copper indium nitride (Cu6In2N) in Fm-3m
functional: HSE06
mean atomic volume: 13.6 Å3/atom

MgCrTeO6 in P312
functional: mBEEF
mean atomic volume: 10.9 Å3/atom

Tl2CdZnF6 in P4/mmm, +2.4% biaxial strain in the (001) plane, other dimensions held
functional: r2SCAN+SOC
E_strained − E_unstrained: 9.045 meV atom⁻¹
⟨σ∥⟩ (tension positive): 3.615 GPa

strontium ruthenium phosphide (SrRu2P2) in I4/mmm
functional: LDA
average DOS within approximately ±0.2 eV of the Fermi level: 0.320 states/eV per atom

BrF5 (bromine pentafluoride) in Cmc21, pressure: 3 GPa
functional: rVV10
lowest optical phonon frequency at Γ (imaginary shown as negative): -60.38 cm-1

Ca2IrZn6 in P-3m1
functional: r2SCAN
ρ(300 K): 20.1 micro-ohm cm

Cd5ZnS5Se in P3m1
functional: LDA
enthalpy of formation: -0.67 eV per atom

ThOHCl in R-3m
functional: r2SCAN+D4
mean atomic volume: 16.9 Å3/atom